AsF₈Sc (P2₁2₁2₁) was studied in r2SCAN meta-GGA, where its volume per atom equals 15 Å^3/atom.
Within r2SCAN+rVV10, Br₃₂Cd₁₇ (R3̄) is found to have a computed Eg of 0.1 eV.
Within r2SCAN+U, Ba₂CaCoF₁₄Fe₂ (C2/c) (remark: the magnetic order is undecided) is found to have a net spin moment of 0.3 μB/atom.
BeGa₂Te₂ (Cm) was studied in r2SCAN+rVV10, where its computed Eg equals 0.0 eV.
AlB₃C₃ (Pnma) was studied in r2SCAN meta-GGA, where its modulus of elasticity in shear equals 68 GPa and its elastic modulus (E) equals 147 GPa.
Within HSE06 hybrid DFT, Mn₂Na₄O₁₀RhSc₃ (P3m1) is found to have a computed Eg of 2.6 eV.
Within r2SCAN+rVV10, Cu₃FS (P2₁/m) is found to have a net spin moment of 0.0 μB/atom.
Within r2SCAN meta-GGA, HfNSc₂ (C222₁) (remark: the magnetic order is undecided) is found to have a maximum magnetic moment on an individual atom of 0.17 μ_B, a magnetization of 0.25 T, an abs(P(EF)) of 21 % and a FM stabilisation energy against the most favourable competing order of 1 meV per magnetic atom.
Within PBEsol+DMFT at 600 K with a fixed double counting, Pd13As2 (P-1) is found to have a magnetic-ion PDOS normalized to the total DOS at the poorer DMFT gap edge (0 when the gap is absent or determined by a wide band) of 0.00 %.
Within r2SCAN+U, Cd₂CuO₃ (Immm) is found to have a theoretical density of 7.73 g/cm³.
Within r2SCAN+DMFT at 600 K with a fixed double counting, Co₅NiPt₂ (P4/mmm) (double counting: fixed, bands: r2scan, kelvin: 600) is found to have a magnetic-ion PDOS normalized to the total DOS at the poorer DMFT gap edge (0 when the gap is absent or determined by a wide band) of 0.00 %.
Within r2SCAN meta-GGA, N₇NiTi₆ (R3̄) is found to have a modulus of elasticity in shear of 190 GPa and an elastic modulus (E) of 465 GPa.
Within r2SCAN meta-GGA, the (113̄) Cs₁₀Ge₄MoS₁₆ surface (Cm) is found to have a γ_surf of 0.1 J m⁻².
ZnSn2Sb2 (R-3m) was studied in r2SCAN+rVV10, where its net spin moment equals 0.0 μB/atom.
GeNb₃V₂ (C2) was studied in r2SCAN meta-GGA, where its formation energy from the elements equals -0.2 eV atom⁻¹.
Within r2SCAN meta-GGA, Mo₄Si (P4̄m2) is found to have a theoretical density of 9.21 g/cm³, an energy above the convex hull of competing phases of 39 meV atom⁻¹, an E_coh of 5.66 eV atom⁻¹ and a density of states at the Fermi level of 0.52 per eV per atom.